When Sc4Pt2Ag [R-3m, no. 166] is calculated with r2SCAN, the N(E) within ~0.2 eV of EF is 0.691 states/eV per atom. We ran PBEsol on Mn2FeNi (100) [I-4m2, no. 119] (5.2 Å film) (remark: doubtful) and found that its N(E) within ~0.2 eV of EF is 1.282 states/eV per atom, its spin polarization ratio near the Fermi energy is 4.88 % and its largest atomic spin magnetic moment is 3.144 Bohr magnetons. When the (100) surface of Pt4NiGa [Cmmm] (7.8 Å film) is calculated with v2-sregTM, the N(E) within ~0.2 eV of EF is 0.818 states/eV per atom, the spin polarization ratio near the Fermi energy is -30.92 % and the largest atomic spin magnetic moment is 0.859 Bohr magnetons. We ran optB88-vdW on the (010) surface of Hf2TiMoN2 [Amm2] (14.9 Å film) and found that its N(E) within ~0.2 eV of EF is 0.664 states/eV per atom. We ran PBEsol on Ni3Sn-type UPt3 (0001) (7.4 Å film) and found that its N(E) within ~0.2 eV of EF is 1.851 states/eV per atom, its spin polarization ratio near the Fermi energy is 86.57 % and its largest atomic spin magnetic moment is 1.594 Bohr magnetons. We ran optPBE-vdW on PuI3 [Cmcm] (remark: doubtful) and found that its N(E) within ~0.2 eV of EF is 1.742 states/eV per atom and its spin polarization ratio near the Fermi energy is 100 %. When LaPtAlSi2 (100) [I4mm, no. 107] (6.5 Å film) is calculated with HSE06, the N(E) within ~0.2 eV of EF is 0.345 states/eV per atom. When Rh2CuAl3 (110) [P4/mmm, no. 123] (8.3 Å film) is calculated with HISS, the N(E) within ~0.2 eV of EF is 0.347 states/eV per atom. When Mo3MnAl2C2 (11-20) [P3m1, no. 156] (7.4 Å film) is calculated with r2SCAN, the N(E) within ~0.2 eV of EF is 0.493 states/eV per atom, the spin polarization ratio near the Fermi energy is -4.86 % and the largest atomic spin magnetic moment is 3.322 Bohr magnetons. When Sc3Pd2Zn (110) [P4/mmm, no. 123] (7.0 Å film) is calculated with HSE06 (remark: doubtful), the N(E) within ~0.2 eV of EF is 0.520 states/eV per atom. We ran r2SCAN+rVV10 on TiAu2Al [P4/mmm, no. 123] and found that its N(E) within ~0.2 eV of EF is 0.465 states/eV per atom, its Fermi-surface average of vF is 6.096 10⁵ m/s, its spin polarization ratio near the Fermi energy is 20.32 % and its largest atomic spin magnetic moment is 0.894 Bohr magnetons. We ran HSE06 on the (010) surface of Mn2Fe3Pd [C2/m] (7.0 Å film) and found that its N(E) within ~0.2 eV of EF is 0.226 states/eV per atom, its spin polarization ratio near the Fermi energy is -11.65 % and its largest atomic spin magnetic moment is 4.131 Bohr magnetons. We ran PBEsol on WFePt2 (110) [P4/mmm, no. 123] (3.8 Å film) and found that its N(E) within ~0.2 eV of EF is 0.793 states/eV per atom and its largest atomic spin magnetic moment is 2.987 Bohr magnetons. We ran optPBE-vdW on the (101) surface plane of hafnium diantimonide (HfSb2) [I4/mcm, no. 140] (11.3 Å film) and found that its N(E) within ~0.2 eV of EF is 0.430 states/eV per atom. We ran HSE06 on Ti3Ta2Ru4Co (110) [P4mm, no. 99] (6.4 Å film) and found that its N(E) within ~0.2 eV of EF is 0.565 states/eV per atom. We ran r2SCAN on Co4GaSe8 (001) [F-43m, no. 216] (10.0 Å film) and found that its N(E) within ~0.2 eV of EF is 0.428 states/eV per atom. When Ti3Pd3Ge2Si (10-10) [P-62m, no. 189] (22.6 Å film) is calculated with r2SCAN+D3(BJ)+SOC, the N(E) within ~0.2 eV of EF is 0.613 states/eV per atom. When SrZn2Al2 [I4/mmm, no. 139] is calculated with TM, the N(E) within ~0.2 eV of EF is 0.364 states/eV per atom. We ran HSE06 on La3Sb (311) [Pm-3m, no. 221] (8.9 Å film) and found that its N(E) within ~0.2 eV of EF is 0.962 states/eV per atom. We ran HSE12 on Mg3RhPt2In3 (10-10) [P-62m, no. 189] (6.7 Å film) and found that its N(E) within ~0.2 eV of EF is 0.372 states/eV per atom. We ran GAM on MnP-type platinum monosilicide (110) (9.1 Å film) and found that its N(E) within ~0.2 eV of EF is 0.350 states/eV per atom. When Ti2Cr2C3 (10-11) [R-3m, no. 166] (12.7 Å film) is calculated with PBEsol, the N(E) within ~0.2 eV of EF is 0.716 states/eV per atom, the spin polarization ratio near the Fermi energy is -0.05 % and the largest atomic spin magnetic moment is 0.697 Bohr magnetons. We ran HSEsol on NbSn2 [I4/mcm] and found that its N(E) within ~0.2 eV of EF is 0.480 states/eV per atom. When Ba3Sr2Pd (010) [Immm, no. 71] (9.3 Å film) is calculated with r2SCAN, the N(E) within ~0.2 eV of EF is 1.077 states/eV per atom. When the (10-10) surface of kotulskite (PdTe) [P63/mmc] (14.4 Å film) is calculated with rev-vdW-DF2, the N(E) within ~0.2 eV of EF is 0.529 states/eV per atom. We ran PBEsol on V4Pt (10-11) [R-3m, no. 166] (7.0 Å film) and found that its N(E) within ~0.2 eV of EF is 1.111 states/eV per atom. When Ru5Ni3 [P-6m2, no. 187] is calculated with HSE06, the N(E) within ~0.2 eV of EF is 0.726 states/eV per atom. When TmAg2In [Fm-3m] is calculated with MS1, the N(E) within ~0.2 eV of EF is 2.319 states/eV per atom, the Fermi-surface average of vF is 1.550 10⁵ m/s, the spin polarization ratio near the Fermi energy is -82.62 % and the largest atomic spin magnetic moment is 1.568 Bohr magnetons. When Fe4Co3Pd (110) [I4_1/amd, no. 141] (4.1 Å film) is calculated with r2SCAN, the N(E) within ~0.2 eV of EF is 0.623 states/eV per atom, the spin polarization ratio near the Fermi energy is -57.70 % and the largest atomic spin magnetic moment is 3.242 Bohr magnetons. We ran PBEsol on InSbTe4 (010) [C2/m, no. 12] (8.6 Å film) and found that its N(E) within ~0.2 eV of EF is 0.520 states/eV per atom. When ScGeSe3 [Cmc2_1, no. 36] is calculated with HSE06, the N(E) within ~0.2 eV of EF is 0.186 states/eV per atom. When NiAgCu2 [R3m, no. 160] is calculated with LDA, the N(E) within ~0.2 eV of EF is 0.559 states/eV per atom and the Fermi-surface average of vF is 5.213 10⁵ m/s.